Simulation summary

Q: What does DFT (PBEsol) give for tetragonal ordered Cd₀.₅Hg₀.₂₅Zn₀.₂₅S (space group I4̄2m, no. 121)?
A: The bulk modulus is 65 GPa.

Q: What does HSEsol give for a (001)-cut slab of Ba₄InO (about 9 Å thick, orientation given in the ordered crystal's axes, with strontium in place of the outermost barium)?
A: The theoretical VBM–CBM gap is 0.0 eV.

Task: estimate the DFT (PBEsol) result for the point defect V_{Se}⁰ (next to 3 Cu and 1 Si) in orthorhombic Cu₂SiSe₃ (space group Imm2, no. 44) (30-atom simulation cell).
Answer: density of states N(E) averaged over approximately EF ± 0.4 eV 0.169 states/eV per atom

Q: What does AM05 give for the point defect V_{S}⁰ (site 1 of 3) in monoclinic MgHf₄S₈ (space group C2/m, no. 12) (26-atom simulation cell)?
A: The density of states N(E) averaged over approximately EF ± 0.4 eV is 0.409 states/eV per atom.

Q: What does r²SCAN+SOC give for the (001) tetragonal ordered ScTa₀.₅Nb₀.₅Ge surface (space group P4̄m2, no. 115) (7.4-Å-thick slab)?
A: The workfunction is 2.5 eV.

Task: estimate the TASK result for Sb substituting for Hf (next to 6 S) in a sheet of Hf2TiS5Se (16.7% Sb) (remark: doubtful).
Answer: total spin magnetic moment of the cell 0.500 μB and largest on-site spin moment 0.090 μB

Task: estimate the r²SCAN+rVV10 result for the (11-20) surface of BaReF6 (space group R-3m) (7.5 Å film).
Answer: ionisation energy 6.1 eV

Q: What does hybrid DFT (HSE06) give for monoclinic ordered Rb₀.₅K₀.₅GeH₃ (space group Pm, no. 6)?
A: The E_f is -0.1 eV per atom.

Task: estimate the DFT (r2SCAN) result for the (100) tetragonal Au₂Zn₂In surface (space group P4/mbm, no. 127) (11.7-Å-thick slab).
Answer: E_surf 0.7 J/m^2

Task: estimate the WC result for the (110) tetragonal Mg₅Hf₃ surface (space group P4/mmm, no. 123) (8.8-Å-thick slab).
Answer: density of states N(E) averaged over approximately EF ± 0.2 eV 0.848 states/eV per atom

Q: What does PET-OMat-S (machine-learned potential) give for the point defect Ga_{Au} (13-fold site) in tetragonal Ni₃Au₄ (space group I4/mmm, no. 139) (1 out of 20)?
A: The substitutional energy is -0.7 eV.

Q: What does DFT (r2SCAN) give for Hf substituting for Ta in Mg4AlTaO8 (space group F-43m) (1 in 4)?
A: The a is 8.382 Å, the mean dopant-site bond length (CN = 4) is 1.960 Å and the atomic volume change ΔΩ/Ω0 is 0.744 %.